First-principles data

r2SCAN+rVV10 gives AlTe (#166) (+1.5% biaxial strain in the (0001) plane) a strain energy of 3.749 meV/atom and an average of the two in-plane principal stresses (tension taken as positive) of 1.261 GPa.

r2SCAN+rVV10 predicts that wolframite-type MgWO4 (+1.6% biaxial strain in the (001) plane, other dimensions held) has a strain energy of 5.642 meV/atom and an average of the two in-plane principal stresses (tension taken as positive) of 5.003 GPa.

r2SCAN predicts that AgZnVO4 (I-4) (+0.8% biaxial strain in the (100) plane) has a strain energy of 0.421 meV/atom and an average of the two in-plane principal stresses (tension taken as positive) of 0.552 GPa.

r2SCAN gives SrMgC2O6 (#148) (-2% biaxial strain in the (0001) plane) a strain energy of 5.655 meV/atom and an average of the two in-plane principal stresses (tension taken as positive) of -3.952 GPa.

PBEsol predicts that monoclinic Ba2BiSbO6 (+3% uniaxial strain along [100], other dimensions held) has a strain energy of 8.786 meV/atom and a longitudinal stress in uniaxial tension (+) or compression (−) of 5.820 GPa.

SevenNet-l3i5 (machine-learned potential) predicts that LuAl (#221) (-1.6% uniaxial strain along [001]) has a strain energy of 0.202 meV/atom and a longitudinal stress in uniaxial tension (+) or compression (−) of -0.203 GPa.

r2SCAN predicts that SrZnC2O6 (#148) (-0.75% biaxial strain in the (10-10) plane) has a strain energy of 0.521 meV/atom and an average of the two in-plane principal stresses (tension taken as positive) of -0.964 GPa.

r2SCAN+rVV10 predicts that InGaBP3 (P63mc) (-3% biaxial strain in the (0001) plane, other dimensions held) has a strain energy of 23.00 meV/atom and an average of the two in-plane principal stresses (tension taken as positive) of -6.941 GPa.

r2SCAN gives CaHfGeO5 (#15) (+2% biaxial strain in the (001) plane) a strain energy of 6.924 meV/atom and an average of the two in-plane principal stresses (tension taken as positive) of 4.069 GPa.

WC predicts that tetragonal AgGaS2 (-0.75% uniaxial strain along [001]) has a strain energy of 0.109 meV/atom and a longitudinal stress in uniaxial tension (+) or compression (−) of -0.212 GPa.

r2SCAN+rVV10 gives h-BN (#194) (+4.5% shear strain between [0001] and [1-100]) a strain energy of 0.333 meV/atom and a shearing stress (τ) of 0.271 GPa.

PET-OMat-S (machine-learned potential) gives HfAuGa (#216) (+3% biaxial strain in the (001) plane, other dimensions held) a strain energy of 29.82 meV/atom and an average of the two in-plane principal stresses (tension taken as positive) of 7.099 GPa.